the gas-phase dissociative ionization e⁻ + ScH2 → ScH⁺ + H + 2 e⁻ was studied in r2SCAN-D4//ωB97X-D3(BJ) (remark: not checked against measurements), where its thermochemical threshold at 0 K equals 9.12 eV. the gas-phase reaction e + SiCl₃(NSi₂H₆) → NSi₂H₆⁺ + SiCl₃⁻ + e (ion-pair formation, rearranged cation) was studied in ωB97M-V//ωB97X-D3(BJ) (remark: not checked against measurements), where its thermochemical threshold at 0 K equals 7.72 eV. free-standing monolayer 1H-MoS2 with one Mo vacancy (in a periodic sheet of 80 atoms) was studied in r2SCAN+rVV10, where its calculated gap between the filled and empty levels at Γ equals 0.50 eV. loss of one H atom from adsorbed MoH₂ to the surface, forming MoH* and H*, on Si-terminated Mo₅Si₃(110) was studied in RPBE//rev-vdW-DF2 (remark: this method puts whole depositions too far uphill), where its surface reaction energy ΔE, each adsorbate in its own cell equals -0.08 eV. An O atom (bonded to 1 In and 3 Zn; 3.27 Å from the defect) at interstitial H (charge -1; as a hydroxyl; nearest metals Zn at 2.4 Å, Zn at 2.6 Å, Zn at 2.6 Å, Ga at 2.7 Å and In at 2.7 Å) in amorphous 1:1:4 indium-gallium-zinc oxide was studied in DFT-r2SCAN (remark: not checked against measurements; a learned potential made the glass; the structure isn't a minimum in HSE06; it may ionize in a larger cell; metals trap two of the electrons, and in HSE06 such forms are almost never as stable as charge +1; without the cell's charged background, about 0.2 eV higher per unit of positive charge; with the core hole its sign may differ), where its initial-state oxygen 1s core-electron binding energy minus its mean value in the film without defects equals -0.35 eV and its O 1s binding energy shift without final-state effects, relative to the same atom in the absence of the defect equals -0.69 eV. Within transition-state theory on HSE06-D3(BJ)//r2SCAN+rVV10, the reaction Mo(CO)6 → Mo(CO)5* + CO at a full inhibitor layer of HCOOH (bound by HCOOH + NH2* → CHO2* + NH3; 4.3 per nm²), less one molecule per cell, on a-Si₃N₄ with 4.3 NH₂/nm² and 4.3 NH/nm² (A = 1.16 nm², P = 10 Pa) (remark: not checked against measurements; its edge-sharing tetrahedra may be unusually reactive; one patch of a glass that a learned potential made; the slab has a lower form; with estimated vibrations) is found to have a base-10 logarithm of the unimolecular rate constant from the adsorbed state in s⁻¹ at 250 °C of 0.1. the reaction IrCl* → Ir* + Cl* on Ir(111) precovered with 9.7 O per nm² (1.03 nm² cell) was studied in optB88-vdW//rev-vdW-DF2 (remark: the same calculation in rev-vdW-DF2 missed its lab check on clean surfaces' barriers; the barrier may be too high, as the path starts above the reactants' lowest state; the saddle has no imaginary mode on a rigid slab; the layer rearranges into a higher form than its reference, and a lower one may exist; the search may have missed a lower arrangement of the layer), where its transition-state destabilisation relative to the clean surface, both energies referenced to the gas (positive = less stable) equals 1.36 eV. Within RPBE//rev-vdW-DF2, the (Cp)* → CHCHCHCHCH* step on the Mo(110) surface is found to have an E_a from the adsorbed reactant of 0.69 eV. Within r2SCAN + a Boltzmann size-effect model, fluorite-type Ga₂Pt in Fm-3m, cubic ((111) single crystal, transport along [10-1], fully diffuse surface scattering (p = 0)) (remark: not checked against measurements; its bulk resistivity comes from a calculation that missed its lab check) is found to have a resistivity of a 5 nm wide square wire at 295 K of 28.1 micro-ohm cm, a resistivity of a 10 nm wide square wire at 295 K of 19.0 micro-ohm cm and a resistivity of a 20 nm wide square wire at 295 K of 14.6 micro-ohm cm. Within RPBE//r2SCAN+rVV10, H2 adsorbed on a full inhibitor layer of 3-hexyne (bound by hexyne → C6H9* + ½ H2; 3.2 per nm²) on clean Ru(0001) surface (surface cell area 1.57 nm²) (remark: r2SCAN+rVV10 missed its lab check on layers' densities and losses) is found to have a molecular ΔE_ads (negative for binding) of 0.05 eV. Y2Rh3Ge in R-3m (r2SCAN structure) was studied in LAK, where its a-axis ρ₀λ figure of merit in the constant-mean-free-path approximation equals 19.9 ×10⁻¹⁶ Ω m², its ρ₀λ product along c (constant mean free path approximation) equals 8.29 ×10⁻¹⁶ Ω m² and its resistivity-mean free path product ρλ in the constant-λ approximation (from the orientationally averaged conductivity) equals 13.6 ×10⁻¹⁶ Ω m². AuCu3-type YSn3 in Pm-3m was studied in DFT-r2SCAN (remark: not checked against measurements), where its Y s-state weight in the summed PDOS at E_F equals 2 %, its Y p contribution to the projected density of states at the Fermi level equals 1 %, its Y d contribution to the projected density of states at the Fermi level equals 25 %, its Sn s-state weight in the summed PDOS at E_F equals 13 %, its Sn p contribution to the projected density of states at the Fermi level equals 57 % and its Sn d contribution to the projected density of states at the Fermi level equals 2 %. The reaction O-H* + Hf(NMe2)4 → O-Hf(NMe2)3* + HNMe2 (Hf(NMe2)4 = tetrakis(dimethylamido)hafnium) at a full inhibitor layer of trimethoxy(phenyl)silane (bound by SiPh(OMe)3 + H* → SiC8H11O2* + CH4O; 2.5 per nm²), less one molecule per cell, on OH-terminated amorphous HfO₂ (6.7 OH nm⁻²) (A = 1.19 nm², P = 10 Pa) was studied in transition-state theory on ωB97M-V//r2SCAN+rVV10 (remark: not checked against measurements; a higher saddle may lie on the way; a surface atom is drawn up, over an unknown barrier; an unconfirmed saddle; one patch of a glass that a learned potential made; the reference layer relaxed to a lower form; with estimated vibrations), where its base-10 logarithm of the per-site net rate in s⁻¹ at 150 °C, assuming no competing reactions equals -4.7, its base-10 logarithm of the per-site net rate in s⁻¹ at 250 °C, assuming no competing reactions equals -4.7 and its base-10 logarithm of the per-site net rate in s⁻¹ at 350 °C, assuming no competing reactions equals -4.8. BPd₂ in Pnnm, orthorhombic was studied in RPBE (remark: not checked against measurements), where its G/A (ballistic) across (111) equals 0.559 ×10¹⁵ S/m² and its ballistic conductance per area, mean over all planes equals 0.630 ×10¹⁵ S/m². Within LC-ωPBE-D3(BJ)/SMD//B3LYP-D4 with no outer waters and a literature proton hydration energy, the aqueous-phase deprotonation [Ca(H₂O)₉]²⁺ → [Ca(OH)(H₂O)₆]⁺ + H⁺ + 2 H₂O (remark: the same calculation in ωB97M-V/SMD missed its lab check; the method's mean absolute error on like measurements is 4.1 log units) is found to have an acid dissociation constant (pKa) at 25 °C of 10.7. Within rev-vdW-DF2, W in place of one Ni atom 2.1 Å below the Al/Ni-terminated NiAl(110) surface (remark: this method missed its lab check on pure metals) is found to have a W_Ni defect formation energy (μ_W from solid W, μ_Ni from ferromagnetic bulk Ni) of 2.65 eV and a segregation energy relative to the equivalent site 4.2 Å below the surface (negative if this site is favored) of 0.22 eV. Within r2SCAN+rVV10//rev-vdW-DF2, the reaction Ti(HN(CH3)2)(NH2)(Cp)* → Ti(NH2)(Cp)* + HN(CH3)2* on N/Ti-terminated TiN(100) (remark: this method puts whole depositions too far uphill) is found to have a surface reaction energy ΔE, each adsorbate in its own cell of -0.40 eV. [WO(OH)₃(H₂O)₂](aq) + HF(aq) = [WOF(OH)₂(H₂O)₂](aq) + H₂O was studied in ωB97M-V/SMD//B3LYP-D4 with no outer waters (remark: not checked against measurements, and ωB97M-V/SMD's mean absolute error on binding constants is 8.1 log units), where its log10 equilibrium constant (25 °C) equals 7.9 and its standard reaction Gibbs energy at 25 °C equals -45.3 kJ/mol. Within r2SCAN on r2SCAN+rVV10 geometries, one Kr atom in a-SiO₂ after densification (at the bottleneck of one simulation cell, within a ring of 9 Si and 9 O, centered 1.43 Å from the nearest atom of the unperturbed glass, shortest contact Kr···O 2.59 Å) (remark: not checked against measurements; the glass is a bond-switching model) is found to have a bottleneck energy of the easiest permeation path through the glass, relative to the permeant in vacuum of 4.28 eV and an activation energy for diffusion, from the most stable site to the top of the easiest path through the glass of 3.40 eV. Within HSE06 on r2SCAN geometries, an O atom (bonded to 1 In and 3 Zn; to 2 In and 2 Zn without the defect; 2.81 Å from the defect) at an O vacancy (charge 0; the missing O was bonded to 3 In and 1 Ga; nearest metals In at 2.2 Å, Ga at 2.2 Å, In at 2.4 Å, In at 2.8 Å and In at 3.0 Å) in amorphous InGaZnO4 of low density (5.53 g/cm³) (remark: such values missed their lab check; a learned potential made the glass) is found to have a ¹⁷O NMR quadrupolar coupling parameter C_Q of 3.49 MHz. Within LAK on r2SCAN geometries, an O atom (bonded to 3 In and 1 Zn; 3.04 Å from the defect) at interstitial H (charge -1; as a hydroxyl; nearest metals In at 2.6 Å, Zn at 2.7 Å, In at 2.7 Å, In at 2.7 Å and In at 2.8 Å) in amorphous 2:1:2 indium-gallium-zinc oxide (remark: such values missed their lab check; a learned potential made the glass; it may ionize in a larger cell; metals trap two of the electrons, and in HSE06 such forms are almost never as stable as charge +1; includes a lasting rearrangement of the glass) is found to have a ¹⁷O NMR quadrupolar coupling parameter C_Q of 0.63 MHz. Within HSE06 on r2SCAN geometries, amorphous TiO₂ with one added Co atom (net charge +2, Fermi energy at midgap, cell average over ground-state sites) (remark: not checked against measurements; a learned potential made the glass) is found to have an E_sol vs. isolated Co atom of -6.20 eV. CH3 adsorbed on bare Cu(111) (coverage 1.14 per nm², intact) was studied in r2SCAN+rVV10, where its shortest bond length between an C atom of the adsorbate and an Cu atom of the surface equals 2.20 Å and its largest C-H bond length change upon adsorption equals 0.023 Å. Within DFT-r2SCAN, the self-trapped-hole peroxide state (q = +2) in a-In-Ga-Zn-O with In:Ga:Zn = 3:2:1 (on atoms within a few Å of an O site at the VBM, initial O–In bond lengths 2.01, 2.04 and 2.11 Å) (remark: a learned potential made the glass; not checked against measurements, and a related check on crystals missed; a single hole may be bound too weakly; one site in one model) is found to have a defect correlation energy U_eff of -0.10 eV.